formula; space group; case; theory; remark; result
MoSmO4; No. 141; -; MACE-MPA-0 (machine-learned potential); -; cell volume per atom 15.7 A^3/atom
NbMo3Se4Te4; P3m1; Cr substituting for Mo (next to 6 Se), 1 in 9; LDA; -; "DOS within ~0.4 eV of E_F 0.384 states/eV per atom; largest on-site spin moment 0.304 Bohr magnetons"
Li3SbO4; No. 13; (010) surface plane, d_slab = 12.2 Å; PBEsol+D3(BJ); -; CBM depth below vacuum 4.36 eV
Ga2Mo3VC2; No. 156; neutral point defect Va_Mo (site 2 of 3), 32 atoms/cell; r²SCAN; doubtful: the average over energy may be far from the value at the Fermi level itself, and can even change the other way; DOS within ~0.4 eV of E_F 0.542 states/eV per atom
wolframite-type MoNiO4; -; point defect Ir_Mo, on 1 of 4 sublattice sites; PBEsol+DMFT; not the ground state; "largest paramagnetic-state d-shell local moment at long times 1.716 Bohr magnetons; maximum instantaneous local moment of a d shell 1.817 Bohr magnetons"
ZnSc2Mg; No. 99; neutral point defect N_i, 32-atom cell, μ_i = μ_i(pure element); PBEsol; -; formation energy -3.55 eV
LaAgCu; C2/m; (001) surface, 11.5 Å film; HSE06; -; calculated VBM–CBM gap 0.00 eV
ZnSb2; No. 96; (100) surface plane, d_slab = 8.9 Å; r²SCAN; -; ionisation energy 5.08 eV